Calculated properties

[r2SCAN ΔSCF] amorphous HfO2 sandwiched between TaN(001) electrodes with 4.8 additional O atoms/nm², O atom (bonded to 1 Ta at 2.10 Å and 3 Hf at 2.12 to 2.34 Å; 2.6 Å from the defect's centre; 2.0 Å into the amorphous HfO2 from the electrode's outer plane) at an O vacancy (2.0 Å into the amorphous HfO2 from the electrode's outer plane) in a stack (remark: atoms' shifts narrowly missed their lab check; one small model of the interface; the stack has a lower, rebuilt form; includes a wider rearrangement of the stack; atoms move off their sites; the oxide's binding energies are probably too high): Fermi-level-referenced O 1s binding energy (calibrated with one measured line) = 531.09 eV
[HSE06 ΔSCF on r2SCAN+rVV10 geometries] hydroxylated β-Ga2O3(010) surface with 5.8 terminal and 5.8 bridging OH groups per nm², O atom (in C2H5O; bonded to C, and to Ga of the surface; accepting an H bond from O) of the adsorbed product of the step OH* + EtOH → OEt* + H2O, adsorbed at an areal density of 0.73/nm² (remark: its lab check passed, but had no case like this; the product may have lower forms): O 1s core-level binding energy (CLBE, from the surface's pre-adsorption vacuum level, aligned to one measured peak) = 536.05 eV, O 1s core-level shift with respect to the substrate line = 0.29 eV
[r2SCAN ΔSCF on r2SCAN+rVV10 geometries] bare anatase-phase TiO2 (101) substrate, surface O atom (bonded to 3 Ti, and to Hf of the adsorbate; 0.8 Å below the adsorbate-free surface's top heavy atom) beside intact adsorbed HfCl4, adsorbed at an areal density of 0.86/nm² (remark: its lab check passed, but had no case like this): O 1s core-level binding energy (CLBE, from the surface's pre-adsorption vacuum level, aligned to one measured peak) = 535.69 eV, O 1s core-level shift with respect to the substrate line = 0.11 eV, initial-state contribution to the substrate-referenced oxygen 1s binding-energy shift = 0.01 eV, O 1s XPS shift due to final-state effects, measured from the substrate's own peak = 0.10 eV
[PBEsol ΔSCF on r2SCAN+rVV10 geometries] β-Si3N4(10-10) with 4.5 NH2 and 4.5 NH per nm², O atom (bonded to Si of the surface; accepting 2 H bonds from N) of reacted O2 (split into O (on Si) and H2NO (with NH2 from the slab, with no bond to the surface)), coverage 0.76 per nm² (remark: its lab check passed, but had no case like this; other products may be lower; less sure, as electrons probably drifted into a level that the hole pulls down): O 1s core-level binding energy (CLBE, from the surface's pre-adsorption vacuum level, aligned to one measured peak) = 533.77 eV
[r2SCAN ΔSCF on r2SCAN+rVV10 geometries] amorphous Ta2O5 surface at a coverage of 4.7 OH per nm², surface O atom (bonded to H and Ta, and to Ti of the adsorbate; donating an H bond to O; 1.1 Å below the adsorbate-free surface's top heavy atom) beside the adsorbed product of the step O-H* + Ti(OiPr)4 → O-Ti(OiPr)3* + iPrOH, adsorbed at an areal density of 0.79/nm² (remark: its lab check passed, but had no case like this; one small patch, and a learned potential made the glass; the surface is metastable, as it has a lower form; the product may have lower forms): O 1s core-level binding energy (CLBE, from the surface's pre-adsorption vacuum level, aligned to one measured peak) = 535.99 eV, O 1s core-level shift with respect to the substrate line = 0.75 eV, initial-state contribution to the substrate-referenced oxygen 1s binding-energy shift = -0.04 eV, O 1s XPS shift due to final-state effects, measured from the substrate's own peak = 0.79 eV
[r2SCAN ΔSCF on r2SCAN+rVV10 geometries] am-SiO2 with a surface concentration of 4.1 Si-CH3 moieties per nm², surface O atom (bonded to 2 Si; 4.0 Å below the adsorbate-free surface's top heavy atom) beside reacted Hf(OiPr)4 (split into C9H21HfO3 (on O) and C3H7O (on Si)), adsorbed at an areal density of 0.34/nm² (remark: its lab check passed, but had no case like this; one small patch, and a learned potential made the glass; other products may be lower): O 1s core-level binding energy (CLBE, from the surface's pre-adsorption vacuum level, aligned to one measured peak) = 537.45 eV, O 1s core-level shift with respect to the substrate line = 0.11 eV, initial-state contribution to the substrate-referenced oxygen 1s binding-energy shift = 0.13 eV, O 1s XPS shift due to final-state effects, measured from the substrate's own peak = -0.02 eV
[PBEsol ΔSCF on r2SCAN+rVV10 geometries] hydroxylated monoclinic ZrO2(-111), with 4.5 bridging OH per nm², O atom (bonded to C, and to Zr of the surface; one of 2 alike) of intact adsorbed CO2, coverage 0.75 per nm² (remark: its lab check passed, but had no case like this; a bond of the surface opens): O 1s core-level binding energy (CLBE, from the surface's pre-adsorption vacuum level, aligned to one measured peak) = 536.59 eV, O 1s core-level shift with respect to the substrate line = 1.76 eV
[RPBE ΔSCF on r2SCAN+rVV10 geometries] clean Co(0001), O atom (in ClMoO2; bonded to Mo, and to Co of the surface) of the adsorbed product of the step MoO2Cl2 → MoO2Cl* + Cl*, adsorbed at an areal density of 1.19/nm² (remark: its lab check passed, but had no case like this; the product may have lower forms): O 1s BE (vs. EF, one-point calibration to experiment) = 530.06 eV
[r2SCAN ΔSCF on r2SCAN+rVV10 geometries] hydroxylated monoclinic HfO2 (-111) facet with 2.3 terminal OH and 2.3 μ-OH groups per nm², surface O atom (bonded to 3 Hf, and to Hf of the adsorbate; 1.4 Å below the adsorbate-free surface's top heavy atom) beside the adsorbed product of the step O-HfBr3* + H2O → O-HfBr2(OH)* + HBr (earlier: HfBr4 binds at O-H and loses Br as HBr), adsorbed at an areal density of 0.76/nm² (remark: its lab check passed, but had no case like this; the product may have lower forms): O 1s core-level binding energy (CLBE, from the surface's pre-adsorption vacuum level, aligned to one measured peak) = 535.08 eV, O 1s core-level shift with respect to the substrate line = -0.12 eV, initial-state contribution to the substrate-referenced oxygen 1s binding-energy shift = -0.14 eV, O 1s XPS shift due to final-state effects, measured from the substrate's own peak = 0.02 eV
[PBEsol ΔSCF on r2SCAN+rVV10 geometries] hydroxyl-covered (0001) face of alpha-Al2O3 bearing 15.3 bridged OH groups per square nanometre, O atom (in a molecule with no bond to the surface; bonded to C; accepting 2 H bonds from O) of intact adsorbed benzaldehyde, adsorbed at an areal density of 0.73/nm² (remark: its lab check passed, but had no case like this; less sure, as electrons probably drifted into a level that the hole pulls down): O 1s core-level binding energy (CLBE, from the surface's pre-adsorption vacuum level, aligned to one measured peak) = 536.33 eV, O 1s core-level shift with respect to the substrate line = 1.99 eV
[HSE06 ΔSCF on r2SCAN+rVV10 geometries] bare hexagonal La2O3(0001), surface O atom (bonded to 3 La, and to Si of the adsorbate; 0.5 Å above the adsorbate-free surface's top heavy atom) beside reacted SiH2Cl2 (split into ClH2Si (on La and O) and Cl (on La)), coverage 0.83 per nm² (remark: its lab check passed, but had no case like this; other products may be lower; a little less sure, as it converged slowly): O 1s core-level binding energy (CLBE, from the surface's pre-adsorption vacuum level, aligned to one measured peak) = 535.53 eV
[r2SCAN ΔSCF on r2SCAN+rVV10 geometries] AlN(0001), with OH on three in four of the top Al atoms and H2O on the rest, surface O atom (bonded to Al, and to Si of the adsorbate; 0.1 Å above the adsorbate-free surface's top heavy atom) beside intact adsorbed SiCl4, coverage 1.00 per nm² (remark: its lab check passed, but had no case like this; the slab has an unscreened polarization field; the surface is metastable, as it has a lower form; partly dissociated, with a bond stretched by over 18%; the slab's own field lowers the top's lines by roughly 0.55 eV against the substrate's; a bond of the surface opens): O 1s core-level binding energy (CLBE, from the surface's pre-adsorption vacuum level, aligned to one measured peak) = 535.95 eV
[r2SCAN ΔSCF on r2SCAN+rVV10 geometries] hydroxyl-covered wurtzite-type ZnO(0001) bearing 5.6 bridge-bonded OH groups per square nanometer, surface O atom (bonded to H and Zn, and to Zr of the adsorbate; donating an H bond to O; 0.6 Å above the adsorbate-free surface's top heavy atom) beside the adsorbed product of the step O-H* + ZrCp(NMe2)3 → O-Zr(C5H5)(NMe2)2* + HNMe2, adsorbed at an areal density of 0.92/nm² (remark: its lab check passed, but had no case like this; the slab has an unscreened polarization field; the slab's own field lowers the top's lines by roughly 0.2 eV against the substrate's; the product may have lower forms): O 1s core-level binding energy (CLBE, from the surface's pre-adsorption vacuum level, aligned to one measured peak) = 533.78 eV, O 1s core-level shift with respect to the substrate line = 0.50 eV, initial-state contribution to the substrate-referenced oxygen 1s binding-energy shift = -0.24 eV
[r2SCAN ΔSCF on r2SCAN+rVV10 geometries] 4H-SiC (11-20), clean, O atom (bonded to 3 Si of the surface) of adsorbed atomic O, adsorbed at an areal density of 0.93/nm² (remark: a bond of the surface opens): O 1s core-level binding energy (CLBE, from the surface's pre-adsorption vacuum level, aligned to one measured peak) = 537.79 eV
[HSE06 ΔSCF on r2SCAN+rVV10 geometries] clean rutile SnO2(110) surface, surface O atom (bonded to 2 Sn, and to Mo of the adsorbate; 0.2 Å above the adsorbate-free surface's top heavy atom) beside reacted MoF6 (split into F5Mo (on O and Sn) and F (on Sn)), adsorbed at an areal density of 0.78/nm² (remark: its lab check passed, but had no case like this; other products may be lower; less sure, as electrons probably drifted into a level that the hole pulls down): O 1s core-level binding energy (CLBE, from the surface's pre-adsorption vacuum level, aligned to one measured peak) = 538.49 eV, O 1s core-level shift with respect to the substrate line = 1.48 eV
[LAK ΔSCF on r2SCAN geometries] amorphous HfO2 sandwiched between two Pt(111) electrodes, O atom (bonded to 1 H at 0.99 Å and 3 Hf at 2.23 to 2.66 Å; bonded to the added H; 2.8 Å into the amorphous HfO2 from the electrode's outer plane) at H on O's site (1.9 Å into the amorphous HfO2 from the electrode's outer plane) in a stack (remark: atoms' shifts narrowly missed their lab check; one small model of the interface; the stack has a lower, rebuilt form; includes a wider rearrangement of the stack; atoms move off their sites; the oxide's binding energies are probably too high): Fermi-level-referenced O 1s binding energy (calibrated with one measured line) = 530.69 eV
[r2SCAN ΔSCF on r2SCAN+rVV10 geometries] amorphous InGaZnO4 surface at a coverage of 6.9 OH per nm², surface O atom (bonded to Ga, and to Si of the adsorbate; 0.9 Å below the adsorbate-free surface's top heavy atom) beside the adsorbed product of the step O-Si(OEt)3* + H2O → O-Si(OH)(OEt)2* + EtOH (earlier: Si(OEt)4 binds at O-H and loses OEt as EtOH), adsorbed at an areal density of 0.86/nm² (remark: its lab check passed, but had no case like this; one small patch, and a learned potential made the glass; the surface is metastable, as it has a lower form; the product may have lower forms): O 1s core-level binding energy (CLBE, from the surface's pre-adsorption vacuum level, aligned to one measured peak) = 535.37 eV, O 1s core-level shift with respect to the substrate line = 0.83 eV, initial-state contribution to the substrate-referenced oxygen 1s binding-energy shift = -0.35 eV, O 1s XPS shift due to final-state effects, measured from the substrate's own peak = 1.18 eV
[PBEsol ΔSCF on r2SCAN+rVV10 geometries] distorted cubic TaN(100) without adsorbates, O atom (bonded to C, and to Ta of the surface; one of 2 alike) of intact adsorbed CO2, adsorbed at an areal density of 0.65/nm² (remark: its lab check passed, but had no case like this; the thin slab distorts; the surface is metastable, as it has a lower form; the slab is probably too thin, so it may be 0.4 eV off; a bond of the surface opens): O 1s BE (vs. EF, one-point calibration to experiment) = 531.24 eV
[PBEsol ΔSCF on r2SCAN+rVV10 geometries] dimerized (100) face of Si0.5Ge0.5, each dimer carrying OH on its silicon atom and H on its germanium atom, with the OH groups zigzagging from side to side along the row, surface O atom (bonded to H and Si, and to Hf of the adsorbate; level with the adsorbate-free surface's top heavy atom) beside intact adsorbed HfCl4, adsorbed at an areal density of 0.82/nm² (remark: its lab check passed, but had no case like this; one random arrangement of the alloy): O 1s core-level binding energy (CLBE, from the surface's pre-adsorption vacuum level, aligned to one measured peak) = 537.51 eV
[r2SCAN ΔSCF on r2SCAN+rVV10 geometries] clean (111) surface of Cu2O, surface O atom (bonded to 3 Cu, and to Ga of the adsorbate; 0.4 Å below the adsorbate-free surface's top heavy atom) beside reacted GaEt3 (split into C4H10Ga (on O) and C2H5CuO (with CuO from the slab, with no bond to the surface)), adsorbed at an areal density of 0.81/nm² (remark: its lab check passed, but had no case like this; another termination may be more stable; the surface is metastable, as it has a lower form; includes a rearrangement of the slab; other products may be lower): O 1s core-level binding energy (CLBE, from the surface's pre-adsorption vacuum level, aligned to one measured peak) = 535.89 eV, O 1s core-level shift with respect to the substrate line = 0.16 eV, initial-state contribution to the substrate-referenced oxygen 1s binding-energy shift = -0.10 eV, O 1s XPS shift due to final-state effects, measured from the substrate's own peak = 0.26 eV
[r2SCAN ΔSCF on r2SCAN+rVV10 geometries] p(2×1)-O/Mo(110) (0.5 ML, threefold hollow), O atom (in ClMoO2; bonded to Mo, and to Mo of the surface) of the adsorbed product of the step MoO2Cl2 → MoO2Cl* + Cl*, adsorbed at an areal density of 0.89/nm² (remark: its lab check passed, but had no case like this; the product may have lower forms): O 1s BE (vs. EF, one-point calibration to experiment) = 530.13 eV
[PBEsol ΔSCF on HSE06 geometries] HfO2/SiO2 on Si0.5Ge0.5(001) strained to Si, mean line of the regular O atoms inside the amorphous SiO2 on the channel's upper face in a stack (remark: one small model of the interface; the alloy is an ordered stand-in): O 1s BE referenced to the Si0.5Ge0.5 VBM (calibrated to a single experimental peak) = 532.93 eV
[r2SCAN ΔSCF on r2SCAN+rVV10 geometries] clean Cu(111), O atom (bonded to 3 Cu of the surface) of the adsorbed product of the step OH* → O* + H* (earlier: OH is adsorbed alone), adsorbed at an areal density of 1.14/nm² (remark: the product may have lower forms): O 1s BE (vs. EF, one-point calibration to experiment) = 528.64 eV
[HSE06 ΔSCF on r2SCAN+rVV10 geometries] clean (100) surface of MgO, O atom (in C5HF6O2; bonded to C, and to Mg of the surface; accepting an H bond from O; one of 2 alike) of reacted hexafluoroacetylacetone (enol) (split into C5HF6O2 (on Mg) and H (on O)), adsorbed at an areal density of 0.71/nm² (remark: its lab check passed, but had no case like this; other products may be lower; less sure, as electrons probably drifted into a level that the hole pulls down): O 1s core-level binding energy (CLBE, from the surface's pre-adsorption vacuum level, aligned to one measured peak) = 536.37 eV, O 1s core-level shift with respect to the substrate line = 2.68 eV
[HSE06 ΔSCF on r2SCAN+rVV10 geometries] Ge(100)-(2×1), with one OH and one H on each dimer, and every OH on the same side of the row, surface O atom (bonded to H, and to Si of the adsorbate; donating an H bond to O; 0.1 Å below the adsorbate-free surface's top heavy atom; one of 2 alike) beside reacted SiH2I2 (split into H3IO2Si (with H2O2 from the slab, with no bond to the surface), H (on Ge) and I (on Ge)), coverage 0.78 per nm² (remark: its lab check passed, but had no case like this; other products may be lower): O 1s core-level binding energy (CLBE, from the surface's pre-adsorption vacuum level, aligned to one measured peak) = 536.60 eV
[r2SCAN ΔSCF on r2SCAN+rVV10 geometries] clean W(110), O atom (in C5H13O2Si; bonded to C and Si, and to W of the surface; one of 2 alike) of reacted Si(nPr)(OMe)3 (split into C5H13O2Si (on W) and CH3O (on W)), adsorbed at an areal density of 0.67/nm² (remark: its lab check passed, but had no case like this; other products may be lower): O 1s BE (vs. EF, one-point calibration to experiment) = 532.42 eV
[PBEsol ΔSCF on r2SCAN+rVV10 geometries] clean Ni(111), O atom (in ClMoO2; bonded to Mo, and to Ni of the surface; one of 2 alike) of the adsorbed product of the step MoO2Cl2 → MoO2Cl* + Cl*, adsorbed at an areal density of 1.20/nm² (remark: its lab check passed, but had no case like this; the product may have lower forms): O 1s BE (vs. EF, one-point calibration to experiment) = 530.20 eV